Simulation summary

| compound | space group | system | theory | remark | result |
|---|---|---|---|---|---|
| NbSSe | - | sheet, +1% biaxial strain in its plane | DFT-PBE | doubtful | WF 6.03 eV |
| InLiO | No. 123 | -1.6% biaxial strain in the (110) plane | DFT-r2SCAN | - | average DOS within approximately ±0.2 eV of the Fermi level 0.119 states/eV per atom |
| Nb2Fe3Si | No. 164 | - | DFT-PBE | - | maximum site-projected spin moment 1.600 μB |
| SiGe | No. 40 | -1.6% uniaxial strain along [100] | DFT-r2SCAN | - | atomic volume 21.1 Å^3/atom |